InGa5AsP2Sb3 [Cm] by DFT (r2SCAN) (remark: doubtful: it includes the strain energy of another functional's geometry) -> mixing enthalpy with respect to Cm InGa5As3Sb3 and Cm InGa5P3Sb3 -0.572 meV atom⁻¹